Calculated properties

When Al vacancy in AuAlTe2 [Ibam] is calculated with r2SCAN+rVV10 with HSE06 band edges, the ZPL energy for electron capture by the 0 charge state is 0.93 eV, the E_rel (e⁻ capture at q = 0) is 0.09 eV, the E_em (radiative e⁻ capture, initial charge 0) is 0.84 eV and the emission linewidth at 300 K for electron capture by the 0 charge state is 0.16 eV.
When the Cr4MnCuSe8(311) surface [F-43m, no. 216] (Se (out of 3 Se) termination above Cr, 3 Se and Se) is calculated with r2SCAN, the vacuum work function is 5.7 eV.